Computed values

We ran DFT (r2SCAN) on Re$_7$CN$_2$ in P$\bar{6}$m2 and found that its G-modulus is 236 GPa and its tensile modulus is 597 GPa.

When AuHf$_7$O$_{16}$ in P1 is calculated with DFT (r2SCAN) (remark: the magnetic order is undecided), the net magnetic moment μ is 0.04 μB per atom.

When CsCu$_5$AuP$_2$ in P4/mmm is calculated with DFT (r2SCAN), the V/N is 18.3 Å³/atom.

We ran DFT (r2SCAN) on CsCl-type ScCd and found that its V/N is 21.8 Å³/atom.

We ran DFT (r2SCAN) on Li5Hf13N16 in P2/m and found that its G-modulus is 156 GPa and its tensile modulus is 376 GPa.

We ran DFT (r2SCAN) on the (110) face of Rh$_4$AuSb$_{12}$ in Im$\bar{3}$ and found that its surface energy per unit area is 0.80 J m-2.

We ran DFT (r2SCAN) on Hf2ON2 in Pnma and found that its net magnetic moment μ is 0.00 μB per atom.

When CuScTi$_2$S$_6$ in Cm is calculated with DFT (r2SCAN), the ΔH$_f$ is -1.48 eV atom⁻¹.